{"compound": "NaAgAs", "space_group": "Imm2", "method": "HSE06 with spin-orbit coupling", "theoretical energy band gap [eV]": 0.00}
{"compound": "monoclinic Ca1 I4 Li2 (100)", "space_group": "#12", "method": "r2SCAN+rVV10", "ionisation energy [eV]": 7.06}
{"compound": "orthorhombic Au1 La2 Rh2", "space_group": "#65", "system": "compare: elements", "method": "RPBE", "V_0 (RPBE) [Å³ per atom]": 24.35, "RPBE enthalpy of formation ΔH_f at 0 K [eV atom⁻¹]": -0.760}
{"compound": "orthorhombic Mg1 O5 Zr2", "space_group": "#63", "method": "r2SCAN", "net magnetic moment μ [μB/atom]": 0.00}
{"compound": "tetragonal Au1 Eu2 Ga4 Pd3", "space_group": "#115", "method": "r2SCAN", "V/N [Å³ per atom]": 19.8}
{"compound": "orthorhombic Ag2 O2 Pd1", "space_group": "#71", "method": "r2SCAN", "E_f [eV atom⁻¹]": -0.31}
{"compound": "Cr9FeB6", "space_group": "I4/m", "method": "r2SCAN", "theoretical energy band gap [eV]": 0.00}
{"compound": "rhombohedral Pb2 Pt3 Se2", "space_group": "#166", "method": "r2SCAN+rVV10", "E_f [eV atom⁻¹]": -0.33}
{"compound": "tetragonal Co3 Fe13", "space_group": "#123", "method": "r2SCAN", "V/N [Å³ per atom]": 11.5}
{"compound": "A15 Nb3Ge", "method": "r2SCAN", "E_f [eV atom⁻¹]": -0.33}
{"compound": "InGeS3", "space_group": "P-31m", "method": "AFQMC on cohesion (with the RPA's size correction)", "auxiliary-field QMC cohesive energy E_coh [eV atom⁻¹]": 3.69, "relative correlation contribution to the cohesive energy [%]": 46.5}
{"compound": "tetragonal Ge1 S4 Sc5", "space_group": "#87", "method": "r2SCAN", "E_f [eV atom⁻¹]": -1.91}
{"compound": "monoclinic Cl6 Cs2 Cu1 Mn1", "space_group": "#12", "method": "r2SCAN", "E_f [eV atom⁻¹]": -1.68}
{"compound": "triclinic Al1 N7 O2 Si5 Sr1", "space_group": "#1", "method": "HSE06", "Heyd–Scuseria–Ernzerhof (HSE06) bulk modulus B [GPa]": 151.8, "modulus of rigidity from HSE06 [GPa]": 74, "HSE06 Young's modulus [GPa]": 191}
{"compound": "tetragonal P1 W3", "space_group": "#121", "method": "r2SCAN", "net magnetic moment μ [μB/atom]": 0.00}
{"compound": "cubic Bi3 Sr4", "space_group": "#220", "method": "r2SCAN", "net magnetic moment μ [μB/atom]": 0.00}